Simulation summary

an N dangling bond bonded to two Si and one Ga, close to the interface of Si3N4 on polar GaN faces (1.1 Å into the amorphous Si3N4 from interface 1, the Ga face, (0001), of GaN against Si3N4, total charge 0, reaction: N• + H2 → N-H + H) was studied in RPBE + transition-state theory with a kT/h prefactor (remark: one path at one site in one model; the released atom ends up bonded, not free; the products have a lower arrangement; not checked against measurements), where its log10 of the ZPE-corrected reverse rate constant in s⁻¹ at 125 °C equals -0.2 and its log10 of the ZPE-corrected reverse rate constant in s⁻¹ at 400 °C equals 5.4. a Si_3≡Si• defect near the interface of the HfO2/SiO2/Si(001) stack (0.6 Å into the Si from interface 4, the lower (001) face of Si against SiO2, total charge 0, reaction: Si• + NH3 → Si-NH2 + H) was studied in r²SCAN + transition-state theory with a kT/h prefactor (remark: one path at one site in one model; the released atom ends up bonded, not free; the bonds that change differ from those named; the products have a lower arrangement; not checked against measurements), where its log10 of the ZPE-corrected reverse rate constant in s⁻¹ at 125 °C equals 9.7 and its log10 of the ZPE-corrected reverse rate constant in s⁻¹ at 400 °C equals 11.2. an O vacancy near the interface of amorphous SiO2 on amorphous InGaZnO4 (model 2) (1.8 Å into the amorphous SiO2 from interface 1, total charge +1, reaction: among the atoms of Si-H-Si, a step that breaks In-O, In-O, Zn-O, O-Si and Si-H and forms In-O, In-O, Si-Si and O-H) was studied in r²SCAN + transition-state theory with a kT/h prefactor (remark: one path at one site in one model; a more direct path may be much lower; more than one step, with one saddle converged; the products have a lower arrangement; not checked against measurements), where its log10 of the ZPE-corrected reverse rate constant in s⁻¹ at 125 °C equals -6.9 and its log10 of the ZPE-corrected reverse rate constant in s⁻¹ at 400 °C equals 1.4. Within LC-ωPBE + transition-state theory with a kT/h prefactor, a silicon dangling bond with three carbon back bonds near the interface between SiO2 and the polar surfaces of 4H-SiC (0.8 Å into the 4H-SiC from interface 1, the Si face, (0001), of 4H-SiC against SiO2, total charge 0, reaction: Si• + NH3 → Si-NH2 + H) (remark: one path at one site in one model; an end point may not be fully relaxed; more than one step, with one saddle converged; not checked against measurements) is found to have a log10 of the ZPE-corrected reverse rate constant in s⁻¹ at 125 °C of 6.5 and a log10 of the ZPE-corrected reverse rate constant in s⁻¹ at 400 °C of 9.4. a Ga DB (As_2O back-bonded) near Al2O3/In0.5Ga0.5As(001) with cation termination (0.5 Å into the In0.5Ga0.5As from interface 2, the lower cation-terminated (001) face of In0.5Ga0.5As against Al2O3, total charge 0, reaction: among the atoms of Ga• + HF, a step that breaks In-As, In-F, Al-O and O-H and forms Ga-F, In-H and Al-F) was studied in HSE06 + transition-state theory with a kT/h prefactor (remark: one path at one site in one model; a more direct path may be much lower; the products have a lower arrangement; not checked against measurements), where its log10 of the ZPE-corrected reverse rate constant in s⁻¹ at 125 °C equals 9.6 and its log10 of the ZPE-corrected reverse rate constant in s⁻¹ at 400 °C equals 11.2. Within r²SCAN + transition-state theory with a kT/h prefactor, a Si₂Ge≡Si• centre near the HfO2/SiO2/Si0.75Ge0.25(001) interface, Si0.75Ge0.25 pseudomorphically strained to Si (0.4 Å into the Si0.75Ge0.25 from interface 1, the upper (001) face of Si0.75Ge0.25 against SiO2, total charge 0, reaction: Si-H → bare Si + H in a nearby bond) (remark: one path at one site in one model; the products have a lower arrangement; the same calculation in HSE06 missed its lab check) is found to have a log10 of the ZPE-corrected reverse rate constant in s⁻¹ at 125 °C of 6.1 and a log10 of the ZPE-corrected reverse rate constant in s⁻¹ at 400 °C of 9.1. Within HISS + transition-state theory with a kT/h prefactor, O vacancy in the vicinity of the a-InGaZn4O7/a-Al2O3 interface (2.1 Å into the amorphous Al2O3 from interface 2, total charge +2, reaction: H in the O vacancy + H on a nearby anion → the vacancy + H2) (remark: one path at one site in one model; the products have a lower arrangement; not checked against measurements) is found to have a log10 of the ZPE-corrected reverse rate constant in s⁻¹ at 125 °C of 8.9 and a log10 of the ZPE-corrected reverse rate constant in s⁻¹ at 400 °C of 10.8. Within r²SCAN+rVV10 + transition-state theory with a kT/h prefactor, Si dangling bond back-bonded to two N and one O near the Si2N2O/Si(001) interface (3.4 Å into the amorphous Si2N2O from interface 2, total charge 0, reaction: Si• + H2O → Si-OH + H) (remark: one path at one site in one model; the bonds that change differ from those named; the released atom ends up bonded, not free; not checked against measurements) is found to have a log10 of the ZPE-corrected reverse rate constant in s⁻¹ at 125 °C of -8.2 and a log10 of the ZPE-corrected reverse rate constant in s⁻¹ at 400 °C of 0.7. Within HSE06 + transition-state theory with a kT/h prefactor, O vacancy in the vicinity of the a-In3GaZn2O8/a-Al2O3 interface (0.4 Å into the amorphous Al2O3 from interface 2, total charge +1, reaction: H in the O vacancy → the vacancy + H on a nearby anion) (remark: one path at one site in one model; the products have a lower arrangement; not checked against measurements) is found to have a log10 of the ZPE-corrected reverse rate constant in s⁻¹ at 125 °C of 8.1 and a log10 of the ZPE-corrected reverse rate constant in s⁻¹ at 400 °C of 10.3. Within r²SCAN + transition-state theory with a kT/h prefactor, an O vacancy near the interface of amorphous ZrO2 on amorphous Al2O3 (0.9 Å into the amorphous Al2O3 from interface 1, total charge +1, reaction: H in the O vacancy → the vacancy + H on a nearby anion) (remark: one path at one site in one model; the products have a lower arrangement; not checked against measurements) is found to have a log10 of the ZPE-corrected reverse rate constant in s⁻¹ at 125 °C of 9.5 and a log10 of the ZPE-corrected reverse rate constant in s⁻¹ at 400 °C of 11.1. host In-O bond close to the interface of an amorphous Al2O3 film on amorphous InGaZnO4 (3.3 Å into the amorphous InGaZnO4 from interface 2, total charge 0, reaction: In-O + H2 → In-H + H-O) was studied in HSE06 + transition-state theory with a kT/h prefactor (remark: one path at one site in one model; may include a change elsewhere in the stack; the products have a lower arrangement; not checked against measurements), where its log10 of the ZPE-corrected reverse rate constant in s⁻¹ at 125 °C equals 9.6 and its log10 of the ZPE-corrected reverse rate constant in s⁻¹ at 400 °C equals 11.2. an O vacancy near the interface of amorphous Al2O3 on bixbyite In2O3(001) (7.2 Å into the bixbyite In2O3 from interface 2, total charge 0, reaction: the O vacancy + H2 → 2 H on its cations) was studied in HISS + transition-state theory with a kT/h prefactor (remark: one path at one site in one model; an end point may not be fully relaxed; not checked against measurements), where its log10 of the ZPE-corrected reverse rate constant in s⁻¹ at 125 °C equals -6.5 and its log10 of the ZPE-corrected reverse rate constant in s⁻¹ at 400 °C equals 1.7. Within r²SCAN + transition-state theory with a kT/h prefactor, O vacancy in the vicinity of the a-InGaZnO4/a-HfO2 interface (0.0 Å into the amorphous HfO2 from interface 1, total charge +2, reaction: H in the O vacancy + H on a nearby anion → the vacancy + H2) (remark: one path at one site in one model; may include a change elsewhere in the stack; the products have a lower arrangement; not checked against measurements) is found to have a log10 of the ZPE-corrected reverse rate constant in s⁻¹ at 125 °C of 5.1 and a log10 of the ZPE-corrected reverse rate constant in s⁻¹ at 400 °C of 8.5. Within r²SCAN+rVV10 + transition-state theory with a kT/h prefactor, O vacancy in the vicinity of the a-In3GaZn2O8/a-HfO2 interface (0.0 Å into the amorphous HfO2 from interface 2, total charge 0, reaction: the O vacancy + H2 → 2 H on its cations) (remark: one path at one site in one model; may include a change elsewhere in the stack; an end point may not be fully relaxed; not checked against measurements) is found to have a log10 of the ZPE-corrected reverse rate constant in s⁻¹ at 125 °C of 5.2 and a log10 of the ZPE-corrected reverse rate constant in s⁻¹ at 400 °C of 8.6. Within HISS + transition-state theory with a kT/h prefactor, a Si dangling bond back-bonded to three Si atoms near the SiO2/Si(001) interface (model 3) (0.8 Å into the Si from interface 2, total charge +1, reaction: Si-H + H on an anion → bare Si + H2) (remark: one path at one site in one model; the H2 is bound to the site; the same calculation in HSE06 missed its lab check) is found to have a log10 of the ZPE-corrected reverse rate constant in s⁻¹ at 125 °C of 9.1 and a log10 of the ZPE-corrected reverse rate constant in s⁻¹ at 400 °C of 10.9. normal O site near the interface of an amorphous HfO2 film on amorphous InGa3Zn2O8 (2.0 Å into the amorphous HfO2 from interface 1, total charge +1, reaction: O-H → H on another O, sought towards the channel's middle) was studied in r²SCAN + transition-state theory with a kT/h prefactor (remark: one path at one site in one model; the products have a lower arrangement; not checked against measurements), where its log10 of the ZPE-corrected reverse rate constant in s⁻¹ at 125 °C equals 3.1 and its log10 of the ZPE-corrected reverse rate constant in s⁻¹ at 400 °C equals 7.3. Si_3≡Si• near SiO2 on Si0.75Ge0.25(001) strained to the Si lattice (0.8 Å into the Si0.75Ge0.25 from interface 2, total charge 0, reaction: Si• + NH3 → Si-NH2 + H) was studied in LC-ωPBE + transition-state theory with a kT/h prefactor (remark: one path at one site in one model; the bonds that change differ from those named; the released atom ends up bonded, not free; the products have a lower arrangement; not checked against measurements), where its log10 of the ZPE-corrected reverse rate constant in s⁻¹ at 125 °C equals 1.8 and its log10 of the ZPE-corrected reverse rate constant in s⁻¹ at 400 °C equals 6.6. an O vacancy near the interface of amorphous HfO2 on amorphous SiO2 (1.5 Å into the amorphous SiO2 from interface 1, total charge 0, reaction: the O vacancy + H2 → 2 H on its cations) was studied in RPBE + transition-state theory with a kT/h prefactor (remark: one path at one site in one model; the H2 is bound to the site; not checked against measurements), where its log10 of the ZPE-corrected reverse rate constant in s⁻¹ at 125 °C equals 4.1 and its log10 of the ZPE-corrected reverse rate constant in s⁻¹ at 400 °C equals 7.9. a near-interface N dangling bond back-bonded to two Si for Si3N4 on Si(001) (4.4 Å into the amorphous Si3N4 from interface 1, total charge 0, reaction: N• + H2 → N-H + H) was studied in r²SCAN + transition-state theory with a kT/h prefactor (remark: one path at one site in one model; the products have a lower arrangement; not checked against measurements), where its log10 of the ZPE-corrected reverse rate constant in s⁻¹ at 125 °C equals 8.8 and its log10 of the ZPE-corrected reverse rate constant in s⁻¹ at 400 °C equals 10.7. a near-interface Ga dangling bond with three N back-bonds at SiO2 on both polar faces of Al0.25Ga0.75N (0.6 Å into the Al0.25Ga0.75N from interface 1, the metal face, (0001), of Al0.25Ga0.75N against SiO2, total charge 0, reaction: Ga• + HCl → Ga-Cl + H) was studied in RPBE + transition-state theory with a kT/h prefactor (remark: one path at one site in one model; the released atom ends up bonded, not free; an end point may not be fully relaxed; may include a change elsewhere in the stack; more than one step, with one saddle converged; not checked against measurements), where its log10 of the ZPE-corrected reverse rate constant in s⁻¹ at 125 °C equals 3.7 and its log10 of the ZPE-corrected reverse rate constant in s⁻¹ at 400 °C equals 7.7. Within HISS + transition-state theory with a kT/h prefactor, V_O defect in the interface region of GeO2 on Ge(001) (0.6 Å into the amorphous GeO2 from interface 1, total charge 0, reaction: Ge-Ge + HF → Ge-F + H-Ge) (remark: one path at one site in one model; the bonds that change differ from those named; may include a change elsewhere in the stack; the products have a lower arrangement; not checked against measurements) is found to have a log10 of the ZPE-corrected reverse rate constant in s⁻¹ at 125 °C of -13.4 and a log10 of the ZPE-corrected reverse rate constant in s⁻¹ at 400 °C of -2.4. O vacancy in the vicinity of the a-In2O3/a-HfO2 interface (6.5 Å into the amorphous In2O3 from interface 1, total charge +2, reaction: H in the O vacancy + H on a nearby anion → the vacancy + H2) was studied in HISS + transition-state theory with a kT/h prefactor (remark: one path at one site in one model; may include a change elsewhere in the stack; the products have a lower arrangement; not checked against measurements), where its log10 of the ZPE-corrected reverse rate constant in s⁻¹ at 125 °C equals 4.0 and its log10 of the ZPE-corrected reverse rate constant in s⁻¹ at 400 °C equals 7.9. Within r²SCAN+rVV10 + transition-state theory with a kT/h prefactor, a •N=Si2 center near the Si3N4 interface with polar Al0.25Ga0.75N surfaces (1.8 Å into the amorphous Si3N4 from interface 2, the N face, (000-1), of Al0.25Ga0.75N against Si3N4, total charge 0, reaction: among the atoms of N• + H2, a step that breaks N-H and N-H and forms N-Si, N-H and Si-H) (remark: one path at one site in one model; a more direct path may be much lower; the products have a lower arrangement; not checked against measurements) is found to have a log10 of the ZPE-corrected reverse rate constant in s⁻¹ at 125 °C of 9.6 and a log10 of the ZPE-corrected reverse rate constant in s⁻¹ at 400 °C of 11.2. Within r²SCAN+rVV10 + transition-state theory with a kT/h prefactor, a regular Al-O bond near the interface of amorphous Al2O3 on β-Ga2O3(-201) (1.7 Å into the amorphous Al2O3 from interface 1, total charge 0, reaction: among the atoms of Al-O + H2, a step that breaks Al-O and forms Al-H) (remark: one path at one site in one model; a more direct path may be much lower; an end point may not be fully relaxed; not checked against measurements) is found to have a log10 of the ZPE-corrected reverse rate constant in s⁻¹ at 125 °C of 9.3 and a log10 of the ZPE-corrected reverse rate constant in s⁻¹ at 400 °C of 11.0. Within HISS + transition-state theory with a kT/h prefactor, an oxygen vacancy (V_O) in the vicinity of the β-Ga2O3(010)/amorphous SiO2 interface (0.8 Å into the β-Ga2O3 from interface 1, total charge +1, reaction: H in the O vacancy → the vacancy + H on a nearby anion) (remark: one path at one site in one model; may include a change elsewhere in the stack; the products have a lower arrangement; not checked against measurements) is found to have a log10 of the ZPE-corrected reverse rate constant in s⁻¹ at 125 °C of -0.2 and a log10 of the ZPE-corrected reverse rate constant in s⁻¹ at 400 °C of 5.4. Within HISS + transition-state theory with a kT/h prefactor, O vacancy in the vicinity of the a-InGaZn4O7/a-HfO2 interface (2.9 Å into the amorphous InGaZn4O7 from interface 2, total charge 0, reaction: the O vacancy + H2 → 2 H on its cations) (remark: one path at one site in one model; not checked against measurements) is found to have a log10 of the ZPE-corrected reverse rate constant in s⁻¹ at 125 °C of -8.4 and a log10 of the ZPE-corrected reverse rate constant in s⁻¹ at 400 °C of 0.5. Within RPBE + transition-state theory with a kT/h prefactor, a Ga DB (As_2O back-bonded) near Al2O3/GaAs(001) with Ga termination (0.8 Å into the GaAs from interface 1, the upper cation-terminated (001) face of GaAs against Al2O3, total charge 0, reaction: Ga-H + HF → Ga-F + H2) (remark: one path at one site in one model; the products have a lower arrangement; not checked against measurements) is found to have a log10 of the ZPE-corrected reverse rate constant in s⁻¹ at 125 °C of -3.8 and a log10 of the ZPE-corrected reverse rate constant in s⁻¹ at 400 °C of 3.2. O vacancy in the vicinity of the a-SiO2/a-Al2O3 interface (1.2 Å into the amorphous Al2O3 from interface 1, total charge +2, reaction: H in the O vacancy + H on a nearby anion → the vacancy + H2) was studied in HSE06 + transition-state theory with a kT/h prefactor (remark: one path at one site in one model; more than one step, with one saddle converged; not checked against measurements), where its log10 of the ZPE-corrected reverse rate constant in s⁻¹ at 125 °C equals 6.7 and its log10 of the ZPE-corrected reverse rate constant in s⁻¹ at 400 °C equals 9.5. dangling bond on a silicon atom with two Si and one O nearest neighbors, in the vicinity of the Al2O3/Si(001) interface (0.6 Å into the Si from interface 1, the upper (001) face of Si against Al2O3, total charge 0, reaction: Si• + H2O → Si-OH + H) was studied in HISS + transition-state theory with a kT/h prefactor (remark: one path at one site in one model; the released atom ends up bonded, not free; an end point may not be fully relaxed; more than one step, with one saddle converged; not checked against measurements), where its log10 of the ZPE-corrected reverse rate constant in s⁻¹ at 125 °C equals 2.0 and its log10 of the ZPE-corrected reverse rate constant in s⁻¹ at 400 °C equals 6.7. an O vacancy near an interface of the Hf0.5Zr0.5O2/SiO2/Si(001) stack (0.1 Å into the amorphous Hf0.5Zr0.5O2 from interface 2, the first interface of SiO2 with Hf0.5Zr0.5O2, total charge +1, reaction: H in the O vacancy → the vacancy + H on a nearby anion) was studied in r²SCAN + transition-state theory with a kT/h prefactor (remark: one path at one site in one model; the products have a lower arrangement; not checked against measurements), where its log10 of the ZPE-corrected reverse rate constant in s⁻¹ at 125 °C equals 8.2 and its log10 of the ZPE-corrected reverse rate constant in s⁻¹ at 400 °C equals 10.4. Within r²SCAN + transition-state theory with a kT/h prefactor, a Si DB backed by three Si atoms near the Si(001)/HfO2 interface (0.7 Å into the Si from interface 2, the lower (001) face of Si against HfO2, total charge 0, reaction: Si• + HCl → Si-Cl + H) (remark: one path at one site in one model; the released atom ends up bonded, not free; the products have a lower arrangement; not checked against measurements) is found to have a log10 of the ZPE-corrected reverse rate constant in s⁻¹ at 125 °C of 0.4 and a log10 of the ZPE-corrected reverse rate constant in s⁻¹ at 400 °C of 5.8. normal O site near the interface of an amorphous Al2O3 film on amorphous InGa3Zn2O8 (0.8 Å into the amorphous InGa3Zn2O8 from interface 2, total charge +1, reaction: O-H → H on another O, sought towards the channel's middle) was studied in HISS + transition-state theory with a kT/h prefactor (remark: one path at one site in one model; an end point may not be fully relaxed; a higher saddle may be missing; not checked against measurements), where its log10 of the ZPE-corrected reverse rate constant in s⁻¹ at 125 °C equals 6.4 and its log10 of the ZPE-corrected reverse rate constant in s⁻¹ at 400 °C equals 9.3.